Calculated properties

Within HSE06 on r2SCAN geometries, a Ga atom (bonded to 4 O; 3.81 Å from the defect) at interstitial H (charge -1; as a hydroxyl; nearest metals Zn at 2.4 Å, Zn at 2.4 Å, Zn at 2.5 Å, Zn at 2.6 Å and Ga at 2.7 Å) in amorphous Ga-Zn mixed oxide with a molar Ga-to-Zn ratio of 1:1 (remark: such values missed their lab check; a learned potential made the glass; metals trap two of the electrons; includes a lasting rearrangement of the glass) is found to have a nuclear quadrupole coupling constant C_Q of ⁷¹Ga of 13.2 MHz.
An O atom (bonded to 1 In, 1 Ga and 1 Zn; 2.63 Å from the defect) at an O vacancy (charge +2; the missing O was bonded to 3 In and 1 Zn; nearest metals In at 2.2 Å, In at 2.4 Å, In at 2.4 Å, Zn at 2.9 Å and Ga at 3.5 Å) in amorphous 2:1:1 indium-gallium-zinc oxide was studied in r2SCAN (remark: not checked against measurements; a learned potential made the glass; includes a lasting rearrangement of the glass; without the cell's charged background, about 0.2 eV higher per unit of positive charge; with the core hole its sign may differ), where its initial-state O 1s core-level binding energy shift relative to the O average in the defect-free film equals -0.04 eV and its initial-state O 1s core-level binding energy shift relative to the same atom in the defect-free structure equals 0.31 eV.
A Zn atom (neighbours O at 1.94, 1.98 and 2.16 Å; H at 1.60 Å; nearest metal Zn at 2.86 Å; 1.6 Å from the defect) at an O vacancy with one H 2.8 Å away (charge -1; as H on metal; the missing O was bonded to 2 Ga and 2 Zn; the metals nearest to the vacant site are Ga at 1.5 Å, Ga at 1.6 Å, Zn at 2.5 Å, Zn at 2.8 Å and Ga at 3.6 Å) in low-density a-InGaZnO4 model with ρ = 5.24 g·cm⁻³ was studied in r2SCAN (remark: not checked against measurements; a learned potential made the glass; metals trap two of the electrons, and in HSE06 such forms are almost never as stable as charge +1; without the cell's charged background, about 0.2 eV higher per unit of positive charge; with the core hole its sign may differ), where its initial-state Zn 1s core-level binding energy shift relative to the Zn average in the defect-free film equals -0.06 eV and its initial-state Zn 1s core-level binding energy shift relative to the same atom in the defect-free structure equals -0.09 eV.
Within HSE06 at r2SCAN's lattice, substitutional P on the Si site next to a missing O atom (P_{Si}–V_{O}) in HfSiO4 [I41/amd, No. 141] (charge state -3, C1 symmetry) is found to have a phosphorus–oxygen bond distance in the defect center of 1.703 Å.
the reaction Co(Me-amd)2* + H* → Co(Me-amd)* + HMe-amd* on Co/Si-terminated CoSi(100) precovered with 10.2 H per nm² (1.56 nm² cell, HMe-amd: N,N'-dimethylacetamidine, Me-amd: N,N'-dimethylacetamidinate) was studied in rev-vdW-DF2 (remark: this method missed its lab check on clean surfaces' barriers; the clean surface was searched harder than the layer; DFT didn't follow the whole path; the clean surface's cell may differ in width; it binds differently on the clean surface), where its coverage-induced shift of the transition-state energy from its clean-surface value, both relative to the gas phase equals 1.83 eV.
Within r2SCAN-D4/SMD//B3LYP-D4, the aqueous cleavage of the Si-O bond of SiH(CH3)2-OSiH3 (a cluster model of a silylated oxide or low-k film) by HF (3 further explicit waters, etchant at 1 mol/L, associative path) (remark: this method missed its lab check; the change with temperature is unreliable) is found to have a common logarithm of the transition-state theory (TST) rate per bond per second in 1 molar etchant at 80 °C of -0.1.
Within HSE06 on r2SCAN geometries, an O atom (bonded to 1 In and 2 Ga; 2.62 Å from the defect) at interstitial H (charge +1; as a hydroxyl; nearest metals Ga at 2.3 Å, In at 2.7 Å, Ga at 3.1 Å, In at 3.3 Å and Ga at 3.3 Å) in amorphous In-Ga mixed oxide with a molar In-to-Ga ratio of 1:2 (remark: such values missed their lab check; a learned potential made the glass) is found to have a ¹⁷O quadrupolar coupling constant C_Q of 4.94 MHz.
Within rev-vdW-DF2, the band of the rock of NH2 bonded to Si (the higher in wavenumber of 2 such; one mode per cell) at the reacting site after the step N-H* + Hf(NMe2)4 → N-Hf(NMe2)3* + HNMe2 on β-Si3N4(10-10) with NH2 and NH coverages of 4.5 and 4.5 nm⁻² (in-plane cell area of 1.3 nm²) (remark: not checked against measurements; the product may have lower forms) is found to have a surface-normal component of the infrared intensity per cell of 0.3 km/mol.
An ordered monolayer of the phosphonic acid C8H19O3P (R-PO(OH)2 → RPO3* + H2, R = octyl) on bare (111)-oriented nickel surface (molecular coverage 4.81 nm⁻², 1 per periodic cell) was studied in r2SCAN+rVV10 on rev-vdW-DF2 geometries (remark: not checked against measurements), where its reaction energy per molecule relative to the uncoated surface and gas-phase molecules (negative = favorable) equals -1.94 eV and its Φ_bare equals 5.04 eV.
oxygen vacancy in amorphous indium–tin oxide (In:Sn atomic ratio 5:1) (site-averaged, EF at the CBM, relative to ½O2) was studied in HSE06 (remark: a learned potential made the glass; not checked against measurements), where its charged-state formation energy (q = +2) equals 1.56 eV.
Within RPBE, N at a vacancy of Ir near Ir on Al's site in IrAl [Pm-3m, No. 221] (remark: not checked against measurements; may not be converged with the cell's size) is found to have a formation energy relative to that of interstitial N next to a vacancy of Al of -0.93 eV.
the reaction SiH3Cl* → SiH2Cl* + H* on Si-terminated IrSi(011) (axes b < a < c) precovered with 10.2 F per nm² (1.57 nm² cell) was studied in harmonic transition-state theory on RPBE//rev-vdW-DF2 (remark: the layer has a lower arrangement that the search missed; the saddle has no imaginary mode on a rigid slab; the surface itself rearranges; counts from the reactant's rearranged layer; the top may be too high, as its layer is in a higher form than the reactant's; the search may have missed a lower arrangement of the layer; may include a further rebuilding of the surface; any barrier to entering the layer is left out; DFT didn't follow the whole path; may be too fast, as any rise to the separated fragments isn't counted), where its log10 of the unblocked reaction probability per gas-surface encounter at 300 °C (no blocking by the layer) equals -10.1.
Within r2SCAN, the interfacial fluorine interstitial in coincidence-matched CoSi2(111)/Ru(0001) with the CoSi2 slab terminated by Si (A = 0.86 nm² per solute, coincidence lattice of 7:13 surface meshes, azimuthal rotation 5.2°, Ru strained by 2% and 2%) (remark: this method missed its lab check; an idealized interface, with no sites tried inside the Ru; the conductor would break within itself first) is found to have a change in ideal work of separation per segregant atom, Rice-Wang thermodynamic model, segregant on the Ru fracture surface (negative if embrittling) of -2.16 eV and a change in work of separation per area for cleavage that leaves the solute on ruthenium of -0.40 J/m2.
Within DD-r2SCAN, substitutional N on the S site (N_{S}) in zinc blende ZnS [F-43m, No. 216] (spin state with total moment 1 μB for defect charge +2 and 0 μB for defect charge +1) (remark: it has rearranged away from the named sites; from an extrapolated curve; such values missed their lab check) is found to have a Franck–Condon relaxation energy in charge state +2 after a vertical transition from charge state +1 of 0.79 eV and a HR factor, q = +2, starting at the q = +1 geometry of 52.
Within DD-PBE0 on HSE06 geometries, substitutional Y on the Zr site next to a missing O atom (Y_{Zr}–V_{O}) in baddeleyite (ZrO2) (charge 0, spin 1/2, on the O site with 3 Zr at a mean 2.09 Å, about C1 symmetry, nucleus: Zr with 7 O at 2.06 to 2.27 Å, 3.4 Å from the atom with the most spin) is found to have a spin density integrated over the atom's Voronoi cell of 0.006 electrons.
Within RPBE, a single Bi adatom at an A step (with a square microfacet) of Hf(0001) (remark: the same calculation in r2SCAN+rVV10 missed its lab check on barriers; the slab's magnetism may be an artefact) is found to have a terrace hopping barrier, upper terrace of 0.106 eV, an Ed for hopping along the lower side of the step edge of 0.246 eV, an activation energy for hopping down over the step edge, starting at the upper edge of 0.672 eV, an Ehrlich–Schwoebel barrier for hopping (step-descent saddle energy minus terrace saddle energy) of 0.655 eV, an Ea for step descent by exchange (initial state at the upper step edge) of 0.566 eV and a saddle-point energy for step descent by exchange relative to the terrace-diffusion saddle point of 0.550 eV.
the reaction Ru(acac)* → Ru* + acac* on Al/Ru-terminated RuAl(110) (acac: acetylacetonate) was studied in rev-vdW-DF2, where its d(Ru–O) at the transition state for the bond being cleaved equals 2.77 Å, its magnitude of the TS imaginary frequency with the slab atoms held fixed equals 99 1/cm, its Q_ads^TS (Bader, net) equals -2.26 e and its ZPE(TS) − ZPE(reactant state) equals -0.02 eV.
Within r2SCAN+rVV10, rocksalt-structured ZnO with 16.7% of its cation sites taken by Li and 16.7% by Ga (fully relaxed, single Zn32Li8Ga8O48 SQS) is found to have a mean atomic charge of Zn from Bader analysis of 1.33 e, a mean atomic charge of Ga from Bader analysis of 1.97 e, a mean atomic charge of Li from Bader analysis of 0.90 e and a mean atomic charge of O from Bader analysis of -1.37 e.
An ordered monolayer of the amine C6H7N (R-NH2 → RNH2*, R = phenyl) on bare GaN(10-10) (2.43 molecules per nm², 2 per cell) was studied in rev-vdW-DF2 (remark: protons moved, so the layer isn't quite the equation's product), where its mean number of surface anchoring bonds equals 1.5 per molecule, its average N(molecule)–Ga(surface) bond distance equals 1.96 Å and its bond distance between the adsorbate C and the surface Ga equals 2.24 Å.
Within HISS, a V_As–N complex near the interface of Al2O3 with As-terminated In0.5Ga0.5As(001) (interface 1 (Al2O3 on the upper As-terminated In0.5Ga0.5As(001) face), 1.1 Å into the In0.5Ga0.5As) (remark: one site in one model; not checked against measurements) is found to have an E_pass (vs. N2 molecules, EF at In0.5Ga0.5As midgap, exothermic if negative) of -0.17 eV and a reaction energy for defect + NH3 → passivated defect + 3/2 H2 (negative if exothermic), Fermi level at midgap of In0.5Ga0.5As of 1.06 eV.
the aqueous-phase oxidation of SiH(SiH3)2-SiH3 (a model cluster for silicon) by HO2⁻ at the Si-Si bond (6 additional explicit water molecules, 1 M etchant, stepwise oxidation) was studied in PBE0-D3(BJ)/SMD//B3LYP-D4 (remark: this method missed its lab check), where its relative Gibbs energy of the pre-reactive complex (25 °C, separated reactants as zero) equals 39.4 kJ mol⁻¹, its ΔG‡(TS1) vs. separated reactants (Si–O formation, 25 °C) equals 43.6 kJ mol⁻¹, its relative Gibbs energy of the intermediate (bond unbroken, 25 °C, separated reactants = 0) equals 31.2 kJ mol⁻¹, its G(TS2) − G(separated reactants), 2 Si–O bonds form, Si–Si breaks, O–O breaks, 25 °C equals 56.7 kJ mol⁻¹ and its product-complex free energy at 25 °C, referenced to the free reactants equals -456.6 kJ mol⁻¹.
A Zn atom (bonded to 4 O at 1.88 to 2.08 Å) in amorphous In-Zn oxide (In:Zn = 1:5) (defect-free, quenched sample 3) was studied in LAK on r2SCAN geometries (remark: such values missed their lab check; a learned potential made the glass), where its ⁶⁷Zn quadrupole coupling constant (C_Q) equals 49.7 MHz.
solid Rh(C9H15O2)3 (C9H15O2 has SMILES CCCCC(C(C)=O)=C(C)[O-]) (molecular solid, space group: P-1, formula units per primitive cell: 2, packing: hypothetical, from the Co analog) was studied in r2SCAN-D4//rev-vdW-DF2 (remark: the same calculation in rev-vdW-DF2 missed its lab check on differences between like compounds), where its energy of sublimation in the static-lattice approximation equals 183.8 kJ mol⁻¹, its latent heat of sublimation at 298 K, estimated by subtracting 2RT from the static energy equals 178.8 kJ mol⁻¹ and its change in D4 dispersion energy on sublimation (static, gas minus crystal) equals 123.5 kJ mol⁻¹.
HI adsorbed on the (111) surface of iridium precovered with 1.9 hfac per nm² (1.61 nm² cell, hfac: hexafluoroacetylacetonate) was studied in r2SCAN+rVV10//rev-vdW-DF2 (remark: the same calculation in rev-vdW-DF2 missed its lab check on clean surfaces), where its surface binding energy of the adsorbate, Eb (negative if bound) equals -0.96 eV.
silicon-doped γ-InSe, R3m, with Si substituting for 3.12% of the In atoms (5.3×10²⁰ /cm³) (no SOC, bulk layered, periodic neutral dopants at the undoped r2SCAN+rVV10 lattice constants, 3m site beside 3 Se and 1 In, upper half of the layer in z) was studied in HSE06 on r2SCAN+rVV10 geometries (remark: not checked against measurements; another form is close in energy, and other methods may prefer it; the sampled k-points may miss some valleys), where its electron Fermi energy (EF − Ec) with the donors replaced by host atoms and their electrons compensated by jellium equals 0.820 eV.
Within HSE06 on r2SCAN geometries, an In atom (bonded to 5 O; to 6 O without the defect; 3.90 Å from the defect) at an O vacancy holding one H (charge -1; as H on metal; the missing O was bonded to 1 In, 1 Ga and 1 Zn; nearest metals Ga at 1.8 Å, Zn at 1.9 Å, Zn at 2.5 Å, In at 2.7 Å and Ga at 3.6 Å) in amorphous 2:1:2 indium-gallium-zinc oxide (remark: such values missed their lab check, which had only other elements; a learned potential made the glass; it may ionize in a larger cell; metals trap two of the electrons, and in HSE06 such forms are almost never as stable as charge +1) is found to have a ¹¹⁵In quadrupolar coupling constant C_Q of -192 MHz.
The band of the antisymmetric deformation of CH3 bonded to O (2 modes per cell) at the reacting site before the step OMe* → H2C=O* + H* (earlier: OMe is adsorbed alone) on Mo(110) with no preadsorbed species (in-plane cell area of 1.1 nm²) was studied in PBEsol (remark: not checked against measurements), where its surface-normal component of the infrared intensity per cell equals 0.0 km/mol.
Within PBE0-D3(BJ)//ωB97X-D3(BJ), the gas-phase dissociative electron attachment e⁻ + NiH(dmamp) → Ni(dmamp)⁻ + H (dmamp: 1-dimethylamino-2-methyl-2-propoxo) (remark: not checked against measurements; a ground state's spin is unsure) is found to have a reaction threshold energy from thermochemistry at 0 K of 2.42 eV.
Within one-shot HSE06 on r2SCAN+rVV10 orbitals and geometries, an M-phase (P21/c) ZrO2 (111) film with 6 layers of metal ions and vacuum on both sides (bare slab, 2 Y_Zr + 1 V_O per 49 Å² cell, Y in the 2nd cation layer) (remark: not checked against measurements) is found to have a solution energy with chemical potentials set by bixbyite-type Y2O3 and m-ZrO2 of 0.065 eV per Y.
Within HSE06 on r2SCAN geometries, C-doped GaAlAs2 (P-4m2, 1.4×10²¹ cm⁻³, 12.5% of Al sites substituted) (ordered alloy supercell, periodic charge-neutral doping, pristine r2SCAN lattice constants, SOC not included) (remark: not checked against measurements; one dopant per cell can't show mixed charge states) is found to have a number of free charge carriers in the host bands per impurity atom of 0.00.
substitutional N on an O site with added H near the amorphous HfO2/amorphous InGaZn4O7 interface (within non-crystalline InGaZn4O7, 2.7 Å from interface no. 1) was studied in HSE06 (remark: one site in one model; the passivant doesn't stay bonded at the defect; its depth differs with its charge), where its net spin moment of the cell at charge +5 equals 1 μB and its largest Hirshfeld atomic magnetic moment, on N, in charge state +5 equals 0.53 μB.
Within PBEsol on r2SCAN geometries, Si migration by the vacancy mechanism in MoP [P-6m2] (on Mo's site, paired with a vacancy of Mo) (remark: not checked against measurements; a structure wasn't relaxed in its final electronic state; activation energies built on it missed their lab check) is found to have an Em in the (001) plane of 3.67 eV, an upper bound on the migration barrier for three-dimensional diffusion of 4.42 eV and a peak energy of the highest impurity–vacancy exchange step, measured from the most strongly bound impurity–vacancy pair of 3.67 eV.